Computed values

| compound | system | functional | remark | result |
|---|---|---|---|---|
| gaseous Ir(NMe2)2⁻ | singlet, anion of: bis(dimethylamido)iridium | ωB97M-V//ωB97X-D3(BJ) | - | singlet–triplet electronic energy gap (ET − ES) 0.33 eV |
| gaseous Mo(C4H6)(CO) | name: (butadiene)(carbonyl)molybdenum | r2SCAN-D4//ωB97X-D3(BJ) | - | singlet–triplet electronic energy gap (ET − ES) 0.23 eV |
| gaseous ZrCl2(OH)⁻ | singlet, anion of: dichloro(hydroxo)zirconium | B2GP-PLYP-D3(BJ)//ωB97X-D3(BJ) | - | singlet–triplet electronic energy gap (ET − ES) 0.33 eV |
| gaseous ReOCl2⁻ | singlet, anion of: dichlorooxorhenium | B2GP-PLYP-D3(BJ)//ωB97X-D3(BJ) | - | singlet–triplet electronic energy gap (ET − ES) 0.28 eV |
| gaseous ZrS | name: zirconium monosulfide | PBE0-D3(BJ)//ωB97X-D3(BJ) | a ground state's spin is unsure | singlet–triplet electronic energy gap (ET − ES) -0.09 eV |
| gaseous Fe(CO)2(NO)⁻ | singlet, anion of: dicarbonyl(nitrosyl)iron | ωB97M-V//ωB97X-D3(BJ) | the triplet is spin-contaminated, so the true gap may differ much; a ground state's spin is unsure; spin-contaminated | singlet–triplet electronic energy gap (ET − ES) 0.39 eV |
| gaseous HfCl(NH3)⁺ | singlet, cation of: amminechlorohafnium | ωB97M-V//ωB97X-D3(BJ) | spin-contaminated | singlet–triplet electronic energy gap (ET − ES) 0.42 eV |
| gaseous RhCp(CO) | name: carbonyl(cyclopentadienyl)rhodium | PBE0-D3(BJ)//ωB97X-D3(BJ) | a ground state's spin is unsure | singlet–triplet electronic energy gap (ET − ES) 0.02 eV |
| gaseous WF4 | name: tungsten tetrafluoride | PBE0-D3(BJ)//ωB97X-D3(BJ) | - | singlet–triplet electronic energy gap (ET − ES) 0.41 eV |
| gaseous Ru(allyl)⁻ | singlet, anion of: (allyl)ruthenium | r2SCAN-D4//ωB97X-D3(BJ) | a ground state's spin is unsure; lacks the spin-orbit correction | singlet–triplet electronic energy gap (ET − ES) 0.04 eV; E_elec(quintet) − E_elec(singlet) 0.33 eV |
| gaseous Ni(dmamp)2 | name: bis(1-dimethylamino-2-methyl-2-propoxo)nickel | B2GP-PLYP-D3(BJ)//ωB97X-D3(BJ) | - | singlet–triplet electronic energy gap (ET − ES) 0.24 eV |
| gaseous Ni(dmap)2 | name: bis(1-dimethylamino-2-propoxo)nickel | PBE0-D3(BJ)//ωB97X-D3(BJ) | - | singlet–triplet electronic energy gap (ET − ES) 0.05 eV |
| gaseous ZrF(NMe2)2⁻ | singlet, anion of: bis(dimethylamido)fluorozirconium | ωB97M-V//ωB97X-D3(BJ) | - | singlet–triplet electronic energy gap (ET − ES) 0.50 eV |
| gaseous RuF2(CO)2 | name: dicarbonyldifluororuthenium | PBE0-D3(BJ)//ωB97X-D3(BJ) | a ground state's spin is unsure | singlet–triplet electronic energy gap (ET − ES) 0.37 eV |
| gaseous Ir(CO)(CNMe)⁺ | singlet, cation of: carbonyl(methyl isocyanide)iridium | PBE0-D3(BJ)//ωB97X-D3(BJ) | a ground state's spin is unsure; the ion may have a lower form | singlet–triplet electronic energy gap (ET − ES) 0.22 eV |
| gaseous Sc(OMe)2⁻ | singlet, anion of: dimethoxoscandium | ωB97M-V//ωB97X-D3(BJ) | - | singlet–triplet electronic energy gap (ET − ES) 0.74 eV |
| gaseous Hf(MeCp)⁺ | singlet, cation of: (methylcyclopentadienyl)hafnium | ωB97M-V//ωB97X-D3(BJ) | a ground state's spin is unsure; spin-contaminated | singlet–triplet electronic energy gap (ET − ES) 0.15 eV |
| gaseous Mn(CO)5⁺ | singlet, cation of: pentacarbonylmanganese | r2SCAN-D4//ωB97X-D3(BJ) | - | singlet–triplet electronic energy gap (ET − ES) 0.67 eV |
| gaseous MoO2(OMe)⁻ | singlet, anion of: methoxodioxomolybdenum | ωB97M-V//ωB97X-D3(BJ) | - | singlet–triplet electronic energy gap (ET − ES) 0.26 eV |
| gaseous PtO(OH)2 | name: dihydroxooxoplatinum | PBE0-D3(BJ)//ωB97X-D3(BJ) | - | singlet–triplet electronic energy gap (ET − ES) 0.32 eV |
| gaseous Ni(allyl)⁺ | singlet, cation of: (allyl)nickel | r2SCAN-D4//ωB97X-D3(BJ) | - | singlet–triplet electronic energy gap (ET − ES) 0.74 eV |
| gaseous OsO2F⁻ | singlet, anion of: fluorodioxoosmium | r2SCAN-D4//ωB97X-D3(BJ) | - | singlet–triplet electronic energy gap (ET − ES) 0.22 eV |
| gaseous Rh(O2CH)2⁻ | singlet, anion of: bis(formato)rhodium | PBE0-D3(BJ)//ωB97X-D3(BJ) | - | singlet–triplet electronic energy gap (ET − ES) 0.10 eV |
| gaseous IrOI | name: iodooxoiridium | ωB97M-V//ωB97X-D3(BJ) | a ground state's spin is unsure; spin-contaminated | singlet–triplet electronic energy gap (ET − ES) 0.02 eV |
| gaseous HfFCl | name: chlorofluorohafnium | B2GP-PLYP-D3(BJ)//ωB97X-D3(BJ) | - | singlet–triplet electronic energy gap (ET − ES) 0.47 eV |
| gaseous MoCl4(NEt2)⁺ | singlet, cation of: tetrachloro(diethylamido)molybdenum | r2SCAN-D4//ωB97X-D3(BJ) | the ion is at best metastable | singlet–triplet electronic energy gap (ET − ES) 0.56 eV |
| gaseous RuEt(CO)⁺ | singlet, rearranged, cation of: carbonyl(ethyl)ruthenium | r2SCAN-D4//ωB97X-D3(BJ) | a ground state's spin is unsure | singlet–triplet electronic energy gap (ET − ES) 0.27 eV |
| gaseous Rh(NMe2)2⁺ | singlet, cation of: bis(dimethylamido)rhodium | ωB97M-V//ωB97X-D3(BJ) | a ground state's spin is unsure; spin-contaminated | singlet–triplet electronic energy gap (ET − ES) 0.10 eV; E_elec(quintet) − E_elec(singlet) 0.26 eV |
| gaseous Mo(MeCp)(CO)2⁻ | singlet, anion of: dicarbonyl(methylcyclopentadienyl)molybdenum | PBE0-D3(BJ)//ωB97X-D3(BJ) | - | singlet–triplet electronic energy gap (ET − ES) 0.17 eV |
| gaseous IrCl4⁺ | singlet, cation of: iridium tetrachloride | r2SCAN-D4//ωB97X-D3(BJ) | - | singlet–triplet electronic energy gap (ET − ES) 0.41 eV |
| gaseous IrO(OH)2⁻ | singlet, anion of: dihydroxooxoiridium | PBE0-D3(BJ)//ωB97X-D3(BJ) | a ground state's spin is unsure | singlet–triplet electronic energy gap (ET − ES) 0.03 eV |
| gaseous Cu(CO)⁻ | singlet, in loosely held pieces, anion of: carbonylcopper | PBE0-D3(BJ)//ωB97X-D3(BJ) | a ground state's spin is unsure | singlet–triplet electronic energy gap (ET − ES) 0.29 eV |